bcc iron (space group Im-3m), (1 1 0)-oriented surface, d_slab = 9.9 Å by GGA-PBE → D(E) averaged from about 0.2 eV below to about 0.2 eV above EF 1.150 states/eV per atom, spin polarization near EF 21.31 %, maximum local spin moment 2.489 μB
Al2 Co1 Ni1, (110)-cut slab, about 10 Å thick, with copper in place of the outermost aluminum by r²SCAN → D(E) averaged from about 0.2 eV below to about 0.2 eV above EF 0.524 states/eV per atom, spin polarization near EF -18.54 %, maximum local spin moment 1.758 μB
GaSb (gallium antimonide) (space group P4/mmm), (1 1 0)-oriented surface, d_slab = 8.7 Å by PBEsol+D3(BJ) → D(E) averaged from about 0.2 eV below to about 0.2 eV above EF 0.422 states/eV per atom
CoAg (space group P4/nmm), (110) surface, 7.7 Å film by GGA-PBEsol → D(E) averaged from about 0.2 eV below to about 0.2 eV above EF 0.631 states/eV per atom, spin polarization near EF -50.57 %, maximum local spin moment 1.783 μB
Ge1 Si1 W1 (space group I4mm), (1 1 0)-oriented surface, d_slab = 9.3 Å by RPBE → D(E) averaged from about 0.2 eV below to about 0.2 eV above EF 0.597 states/eV per atom
Ge2 Pd1 Pt1 (space group Pmn21) by r²SCAN → D(E) averaged from about 0.2 eV below to about 0.2 eV above EF 0.246 states/eV per atom
Mn3 Sn1 (space group P63/mmc), (0001)-oriented surface, d_slab = 8.5 Å by GGA-PBEsol → D(E) averaged from about 0.2 eV below to about 0.2 eV above EF 1.130 states/eV per atom, spin polarization near EF -3.89 %, maximum local spin moment 2.620 μB
HfZrN2 (space group P4/mmm) by LDA → D(E) averaged from about 0.2 eV below to about 0.2 eV above EF 0.307 states/eV per atom, mean carrier speed at the Fermi energy 10.14 10⁵ m/s
HfSe2 (hafnium diselenide) (space group P63/mmc) by GGA-PBE (remark: doubtful) → D(E) averaged from about 0.2 eV below to about 0.2 eV above EF 0.157 states/eV per atom
Co1 Fe4 (space group R-3m), (10-11)-oriented surface, d_slab = 8.3 Å by GGA-PBEsol (remark: doubtful) → D(E) averaged from about 0.2 eV below to about 0.2 eV above EF 2.131 states/eV per atom
Ni5 Pd2 (space group C2/m), (1 0 0)-oriented surface, d_slab = 8.3 Å by revPBE → D(E) averaged from about 0.2 eV below to about 0.2 eV above EF 1.628 states/eV per atom, spin polarization near EF -79.10 %, maximum local spin moment 0.814 μB
Si2CGe (space group P3m1), (11-20) surface, 3.4 Å film by LDA → D(E) averaged from about 0.2 eV below to about 0.2 eV above EF 0.103 states/eV per atom
pyrite-type ruthenium(IV) oxide, (1 1 0)-oriented surface, d_slab = 5.1 Å by GGA-PBEsol → D(E) averaged from about 0.2 eV below to about 0.2 eV above EF 0.620 states/eV per atom
Co1 Cu1 (space group C2/m), (1 0 0)-oriented surface, d_slab = 8.1 Å by r²SCAN → D(E) averaged from about 0.2 eV below to about 0.2 eV above EF 0.571 states/eV per atom, spin polarization near EF -47.36 %, maximum local spin moment 1.878 μB
Bi2 Cu1 (space group I4/mcm) by LDA → D(E) averaged from about 0.2 eV below to about 0.2 eV above EF 0.516 states/eV per atom
ZrN (zirconium mononitride), (10-10)-cut slab, about 8 Å thick, with hafnium in place of the outermost zirconium by r2SCAN+rVV10 → D(E) averaged from about 0.2 eV below to about 0.2 eV above EF 0.358 states/eV per atom
In3 Ni2, (0001)-cut slab, about 11 Å thick, with silicon in place of the outermost indium by rVV10 (remark: doubtful) → D(E) averaged from about 0.2 eV below to about 0.2 eV above EF 0.382 states/eV per atom
PtGe2 (space group Pnnm), (001) surface, 7.3 Å film by GGA-PBE → D(E) averaged from about 0.2 eV below to about 0.2 eV above EF 0.517 states/eV per atom
C1 N3 Zr4 (space group C2/m) by GGA-PBEsol → D(E) averaged from about 0.2 eV below to about 0.2 eV above EF 0.290 states/eV per atom, VRH shear modulus G 169.4 GPa, VRH-averaged elastic modulus E 418.3 GPa, Poisson's ratio (Hill) 0.234, longitudinal sound speed in the polycrystalline material 8.219 km/s, polycrystalline transverse sound velocity 4.841 km/s
1T-TiSe2 (space group P-3m1), sheet, 2 layers by optB88-vdW → D(E) averaged from about 0.2 eV below to about 0.2 eV above EF 0.234 states/eV per atom
As1 Ce1 Ga1 Ni2 (space group I4mm), (1 0 0)-oriented surface, d_slab = 6.1 Å by r²SCAN (remark: doubtful) → D(E) averaged from about 0.2 eV below to about 0.2 eV above EF 1.695 states/eV per atom
Au (space group Im-3m), (110) surface, 9.2 Å film by LDA (remark: doubtful) → D(E) averaged from about 0.2 eV below to about 0.2 eV above EF 0.307 states/eV per atom
Ag1 In2 K1 Se2 (space group P-3m1) by GGA-PBE → D(E) averaged from about 0.2 eV below to about 0.2 eV above EF 0.241 states/eV per atom, VRH shear modulus G 14.94 GPa, VRH-averaged elastic modulus E 39.09 GPa, elastic tensor component C11 49.70 GPa, elastic tensor component C12 23.13 GPa, elastic tensor component C13 26.53 GPa
Hf1 O4 W1 (space group Cmmm), (0 1 0)-oriented surface, d_slab = 3.5 Å by r²SCAN → D(E) averaged from about 0.2 eV below to about 0.2 eV above EF 0.441 states/eV per atom